| crystal | space group | theory | remark | mean atomic volume [Å3/atom] |
|---|---|---|---|---|
| tetragonal Nb$_3$MoRu$_2$ | #123 | SevenNet-0 (machine-learned potential) | - | 16.5 |
| orthorhombic ordered NaTa$_{0.5}$Nb$_{0.5}$O$_3$ | #44 | GGA-PBEsol | - | 12.3 |
| tetragonal Sr$_3$Zr$_2$Se$_7$ | #139 | r²SCAN | - | 29.2 |
| Xe | P63/mmc | r2SCAN+D3(BJ) | doubtful: two programs disagree under rVV10 | 61.1 |